Simulation summary

crystal; symmetry; system; method; remark; result
ZnSnWO6; P-31c; -; GGA-PBEsol; -; incompressibility 191 GPa
Mg3Y3RhAgCu; P3; neutral N interstitial, 27-atom cell; r²SCAN; -; D(E) averaged from about 0.4 eV below to about 0.4 eV above EF 0.647 states/eV per atom
monoclinic ZrSn3Se8; P2/m; As incorporated on the Se sublattice (site 1 of 3), site fraction 1/16; rVV10; -; substitution energy 1.05 eV
hexagonal Ta4InC2P; P-6m2; neutral P on the C site, 32-atom supercell, elemental reference states; r²SCAN; -; energy of formation 1.66 eV
tetragonal Pt12Ni3Cu; P4/mmm; Ag incorporated on the Pt sublattice (site 3 of 5), 4.17% Ag-doped; OFR2; doubtful; total spin moment per cell 5.73 Bohr magnetons
SnGeO4; C2/m; (001) surface, 22.3 Å film; GGA-PBEsol; -; ionization potential 8.28 eV
trigonal SrCa2N2; P-3m1; (11-20) surface plane, 7.9 Å thick film; r²SCAN; -; surface formation energy 1.06 J/m²
tetragonal CaAl2Te4; I422; (100) surface plane, 12.0 Å thick film; mTASK; -; calculated bandgap energy 3.29 eV
K2BC3N3; Fdd2; S substituting for N (4-fold site), 1 in 12; DD-r2SCANH; -; "calculated widest gap in the density of states around EF 4.217 eV; calculated energy gap between occupied and unoccupied states 4.217 eV; total spin moment per cell 1 Bohr magnetons; maximum local spin moment 0.419 Bohr magnetons"
tetragonal Ba2MgS2I2; I4/mmm; (100) surface plane, 5.0 Å thick film; vdW-DF3-opt1; doubtful: it includes the strain energy of another functional's geometry; surface formation energy 0.47 J/m²
CaPdBi; -; (100) film, about 11 Å thick (on the ordered crystal's own axes), with In for the outermost Bi; DFT-LDA; -; WF 3.69 eV
orthorhombic Ca2GeS4; Fddd; (001) surface plane, 11.3 Å thick film; GGA-PBEsol; -; surface formation energy 0.41 J/m²
δ′-NbN; P63/mmc; Se substituting for N, 1 in 18; r2SCAN+D3(BJ); -; D(E) averaged from about 0.4 eV below to about 0.4 eV above EF 0.201 states/eV per atom
tetragonal Sr2Zn3InAl4; P-4m2; neutral In on the Al site (site 2 of 3), 30-atom supercell, elemental reference states; GGA-PBEsol; -; energy of formation -0.04 eV
tetragonal CaY2Ru; P4/mmm; -; GGA-PBEsol; -; calculated bandgap energy 0.00 eV
Hf3Zn3N; Fd-3m; Ga substituting for Zn (12-fold site), 1 in 12; r²SCAN; -; substitution energy -0.33 eV
tetragonal Sr2Pt3AgSn4; P-4m2; -; HISS; -; D(E) averaged from about 0.4 eV below to about 0.4 eV above EF 0.349 states/eV per atom
tetragonal Ag6SnSb; P4/mmm; -; r²SCAN; -; "cell parameter a 4.263 Å; unit-cell parameter c 8.394 Å; density ρ 9.665 g/cm^3; average nearest-neighbour interatomic distance 2.981 Å; average distance from Sb to its 12 nearest neighbors 3.011 Å"
monoclinic CaSnGe3O9; C2; -; rigid-ion Morse (force field); -; "transverse acoustic velocity vT in polycrystalline form 3.180 km s⁻¹; Debye temperature from elastic constants 441.9 K"
Ta3W2Mo; P4/mmm; (110) surface, 6.8 Å film; r²SCAN; -; "average nearest-neighbour interatomic distance 2.761 Å; vertical distance between the film's topmost and bottommost nuclei 4.530 Å; minimum distance between any two atoms 2.754 Å"
rhombohedral V4Mo3; R-3m; (0001) surface plane, 12.4 Å thick film; r²SCAN; -; D(E) averaged from about 0.2 eV below to about 0.2 eV above EF 0.928 states/eV per atom
monoclinic yttrium monocarbide; C2/m; (010) surface plane, 5.2 Å thick film; HSE; doubtful: it includes the strain energy of another functional's geometry; surface formation energy 1.41 J/m²
trigonal ordered Ga0.5Al0.5As; P3m1; neutral As vacancy (site 5 of 6), 48-site supercell; r²SCAN; -; "average outward movement of the atoms coordinating the defect site -0.193 Å; displacement d_max of the most displaced host atom 0.421 Å"
cubic strontium aluminum niobate; Fm-3m; In incorporated on the Nb sublattice, site fraction 1/4; r2SCAN+D3(BJ); -; substitution energy 9.08 eV